Calculated properties

ZrCp(NMe2)3 adsorbed on β-Si3N4(0001) with 6.0 OH and 6.0 NH per nm², coverage 0.67 per nm², reacted: ZrC11H24N3 (with H from the surface, on O) | rev-vdW-DF2//r2SCAN+rVV10 (remark: not checked against measurements; the surface is metastable, as it has a lower form; other products may be lower) | reactive adsorption energy from the gas (negative if exothermic): -1.31 eV
reaction Co(acac)* → Co* + acac* on Co(0001), acac: acetylacetonate | optB88-vdW//rev-vdW-DF2 (remark: this method puts whole depositions too far uphill) | reaction energy (each species adsorbed separately): 0.08 eV
an O vacancy near the interface of amorphous Al2O3 on amorphous InGa3Zn2O8, 1.9 Å into the amorphous Al2O3 from interface 2, at a site bonded to 2 Al | r2SCAN (remark: one site in one model; not converged with the cell's size; a lower structure may be missing; the same calculation in HSE06 missed its lab check) | effective correlation energy U (charge +1): -1.08 eV
the reaction Zn(C2H5)F* → ZnF* + C2H5* on W(110) | harmonic transition-state theory on optB88-vdW//rev-vdW-DF2 (remark: the same calculation in rev-vdW-DF2 missed its lab check on barriers; no saddle, as the path falls straight to the products; further bonds break past the saddle) | log10 of the backward rate constant in s⁻¹ (300 °C, per site at unit coverages): 8.4 | log10 of the reaction probability per collision from the gas (300 °C): 0.0
slab of Si(100)-(2×1) with the dimer atoms capped by one OH each along one side of the row and one H each along the other, and 0.8 OH per nm² subsequently exchanged for Cl, recoil ejection of Cl from the surface, PKA: Cl with 1 Cl–Si bond to the surface, depth from topmost atom: 0.14 Å, direction: outward normal, cell: 1.18 nm², temperature: 0 K | PBEsol on r2SCAN geometries (remark: the same calculation in r2SCAN missed its lab check on differences between elements' cohesive energies) | frozen-atom removal energy (to take neutral Cl far away with every atom frozen): 4.42 eV
anatase polymorph of TiO2 with substitution of 1 Ti by Gd and 1 O by F in every 8 formula units, configuration: lowest energy found, stress: zero, space group: Cm, axes: ideal anatase with a ≤ b | LDA (remark: not checked against measurements) | lattice constant a: 3.741 Å | lattice constant b: 3.770 Å | lattice constant c: 10.026 Å | volume per formula unit: 35.35 Å³ | largest deviation of a cell angle from 90°: 1.0 degrees
B20 ruthenium monosilicide, Te on the Si site | r2SCAN | unpaired electrons (charge +2): 0.0 | unpaired electrons (charge +1): 1 | unpaired electrons (charge 0): 0.0 | local moment on the Te atom (charge +1, in its PAW sphere): 0.00 μB
electron-induced heterolytic cleavage CCl2BrI → CCl2I⁺ + Br⁻ in the gas phase | r2SCAN-D4//ωB97X-D3(BJ) (remark: not checked against measurements) | thermochemical threshold energy at 0 K: 6.52 eV
As2Se3 [C2/m], S on Se's site, on the 4i site with 3 As neighbours at a mean 2.64 Å, in the growth that favours it most, with chemical potentials relative to the elements of -0.36 eV for S and -0.2 eV for Se | r2SCAN+rVV10 with HSE06 band edges (remark: not checked against measurements) | formation energy with Fermi level at valence band top (charge +2): 0.51 eV | formation energy with Fermi level at valence band top (charge 0): 0.14 eV | formation energy with Fermi level at valence band top (charge -2): 1.89 eV | formation energy with Fermi level in mid gap: 0.14 eV
a-SiO2 (4.1 OH/nm²), reaction O-H* + MoO2Cl2 → O-MoO2Cl* + HCl at a full inhibitor layer of benzotriazole (bound by benzotriazole + OH* → C6H4N3* + H2O; 2.1 per nm²), less one molecule per cell,, 1.45 nm² supercell, gas pressure 10 Pa | transition-state theory on HSE06-D3(BJ)//r2SCAN+rVV10 (remark: not checked against measurements; one patch of a glass that a learned potential made; the reference layer relaxed to a lower form; the slab has a lower form; with estimated vibrations) | Arrhenius activation energy of the reaction from the adsorbed state (400 °C): 1.03 eV | log10 of the rate constant of the reaction from the adsorbed state in s⁻¹ (400 °C): 5.5 | log10 of the reverse rate constant in s⁻¹ (400 °C): 10.0 | Arrhenius activation energy of desorption of the gaseous product (400 °C): 0.31 eV | log10 of the rate constant of desorption of the gaseous product in s⁻¹ (400 °C): 13.0 | log10 of the reaction probability per collision (400 °C): -5.8
H2 adsorbed on Ru(0001) precovered with 2.9 tmm per nm², 1.02 nm² cell, tmm: trimethylenemethane | RPBE//rev-vdW-DF2 (remark: the same calculation in rev-vdW-DF2 missed its lab check on clean surfaces; an adsorbed state may be short-lived) | adsorption energy (negative if bound): 0.09 eV
amorphous Ga2O3, Ga atom (neighbours O at 1.83, 1.83 and 1.87 Å; nearest metal Ga at 2.82 Å; 2.0 Å from the defect) with the most spin in its sphere at an O vacancy holding one H (charge 0; as H on metal; the missing O was bonded to 3 Ga; nearest metals Ga at 1.7 Å, Ga at 2.0 Å, Ga at 2.2 Å, Ga at 3.0 Å and Ga at 3.4 Å) | r2SCAN (remark: a learned potential made the glass; this form is never the stable one in HSE06) | net s spin on the atom (in its PAW sphere): 0.074 electrons | net p spin on the atom (in its PAW sphere): 0.076 electrons | net d spin on the atom (in its PAW sphere): 0.015 electrons
Sb substituting for one Mo atom 4.0 Å beneath the stepped Mo(321) surface | r2SCAN+rVV10 on rescaled rev-vdW-DF2 geometries (remark: the same calculation in rev-vdW-DF2 missed its lab check on pure metals) | substitution energy (Sb taken from gaseous SbH3 minus 3/2 H2, Mo returned to solid Mo): -0.61 eV
gas-phase fragmentation of the PO2I⁻ anion to POI⁻ and atomic oxygen | ωB97M-V//ωB97X-D3(BJ) (remark: not checked against measurements) | dissociation energy at 0 K: 5.61 eV
wurtzite-structure Al0.75Sc0.25N with 2.08% of its cation sites occupied by Lu, σ = 0, single SQS configuration, Al35Sc12LuN48 | HSE06 | static permittivity perpendicular to c (at fixed strain): 8.99 | static permittivity along c (at fixed strain): 12.00
the gas-phase dissociative electron attachment e⁻ + ZnCl(Me-amd) → Zn(Me-amd) + Cl⁻, Me-amd: N,N'-dimethylacetamidinato | PBE0-D3(BJ)//ωB97X-D3(BJ) (remark: not checked against measurements) | thermochemical threshold energy at 0 K: 1.10 eV
wurtzite-structure GaN with 16.7% of its cation sites occupied by Gd, (0001) growth plane, +3% biaxial strain, disorder represented by a single quasi-random Ga40Gd8N48 supercell | PBEsol (remark: not checked against measurements) | lattice constant a: 3.392 Å | lattice constant c: 5.147 Å
MoO(NH)(OH)Cl2(ad) → MoO(NH)(OH)Cl(ad) + Cl(ad) on β-Mo2N(001) (Mo/N-terminated) | r2SCAN+rVV10//rev-vdW-DF2 (remark: this method puts whole depositions too far uphill) | reaction energy (each species adsorbed separately): -0.90 eV
hexagonal wurtzite AlN(0001) slab between the Hf-terminated (111) surfaces of two HfN electrodes shorted together, thickness 8 cation planes, B1-HfN strained in plane to the ferroelectric, atomically sharp interfaces, monodomain | PBEsol on r2SCAN+rVV10 geometries (remark: the same calculation in HSE06 missed its lab check) | electron barrier (interface that the polarization points away from): 0.37 eV | electron barrier (interface that the polarization points toward): 1.89 eV | hole barrier (interface that the polarization points away from): 3.89 eV | hole barrier (interface that the polarization points toward): 2.36 eV
amorphous In-Zn oxide (In:Zn = 1:2), O atom (bonded to 1 In and 2 Zn; 2.59 Å from the defect) at interstitial H (charge -1; as H on metal; nearest metals Zn at 1.7 Å, Zn at 1.8 Å, In at 2.1 Å, Zn at 3.1 Å and Zn at 3.7 Å) | LAK on r2SCAN geometries (remark: such values missed their lab check; a learned potential made the glass; usually not the lowest form at this charge; the sign means little, as η is near 1) | quadrupole coupling C_Q of ¹⁷O: -4.26 MHz
hexagonal dinickel germanide [P63/mmc, #194], r2SCAN-optimized geometry | r2SCAN + SOC (remark: the lattice has imaginary phonons at 295 K in one or more functionals) | mean Fermi velocity: 4.91 ×10⁵ m/s
the gas-phase dissociation GeCl2I2 → GeCl2I + I | B2GP-PLYP-D3(BJ)//ωB97X-D3(BJ) (remark: not checked against measurements) | bond dissociation energy at 0 K: 2.47 eV
H2O impurity (one molecule, intact or as two OH) in amorphous 1:3:6 In-Ga-Zn oxide, at a site beside a void where it rests at charge 0 as two hydroxyls, with O bonded to Ga at 1.93 Å, Zn at 2.18 Å, In at 2.28 Å, and O bonded to Zn at 2.00 Å, Zn at 2.08 Å, Ga at 2.12 Å | r2SCAN (remark: a learned potential made the glass; not checked against measurements, and a related check on crystals missed; one site in one model) | energy as two hydroxyls less that as the whole molecule: -0.26 eV
wurtzite gallium nitride, Ca-Li pair (Ca_Ga–Li_Ga), charge -2, Cs symmetry, local vibrational mode: the highest of 5 found about its light atoms, mainly a stretch of N-Li, in a phonon gap | r2SCAN (remark: its lab check passed, but had no case like this; the defect has a further local mode, which wasn't calculated; further local modes may be missing) | harmonic wavenumber: 495 cm-1 | harmonic wavenumber (⁶Li in place of ⁷Li at the defect's Li): 501 cm-1 | harmonic wavenumber (¹⁵N in place of ¹⁴N at an N 2.02 Å from the defect's Li): 488 cm-1